Simulation summary

compound & symmetry & case & method & calculated band gap [eV] & experiment \\
\hline
Ba2Sb2O5 & P2_1/c & - & r2SCAN meta-GGA & 2.15 & - \\
BeO & P42/mnm & +3% uniaxial strain along [100] & HISS & 10.18 & unstrained BeO (P63mc): band gap 10.59 eV (ground-state structure, not zinc-blende; at Γ) \\
cadmium selenide & Pmmn & - & HSE06 hybrid DFT & 1.59 & CdSe (α, P63mc): band gap 1.74 eV (298 K) \\
Pb2MgSe2Te & Immm & - & HISS+SOC & 0.42 & - \\
Ba3Al3Ge2SbO14 & P321 & on the lattice of Ba3Ga3Ge2SbO14 & r2SCAN meta-GGA & 4.20 & - \\
Al6PdCa & P4/mmm & -0.8% isotropic strain within the (001) plane & HSE06 hybrid DFT & 0.00 & - \\
BiRbK2F6 & R3 & - & HSE06 hybrid DFT & 6.25 & - \\
CuNa2AsSe4 & I-42m & - & DFT-LDA & 0.00 & - \\
chalcopyrite AgInS2 & I-42d & +1.5% shear strain between [100] and [001] & r2SCAN meta-GGA & 0.82 & unstrained AgInS2 (chalcopyrite, I-42d): band gap 1.87 eV (direct) \\
AlCu3NbTi & Amm2 & - & HSE06 hybrid DFT & 0.00 & - \\
rhombohedral graphite (carbon) & - & under uniaxial strain of -1% in the [11-20] direction & rVV10 & 0.00 & unstrained C (diamond, Fd-3m): band gap 5.48 eV (CVD) \\
NbCo4Al & F-43m & - & HSE06 hybrid DFT & 0.00 & - \\